| Formula | Space group | Case | Method | Li–C distance (10th nearest C atom) [Å] | Li–C stretching force constant for the 10th nearest C atom [eV/Å²] |
|---|---|---|---|---|---|
| C | Fd3̄m, #227 | Li interstitial, charge-neutral, 1 unpaired spin | r²SCAN | 1.97 | 3.4 |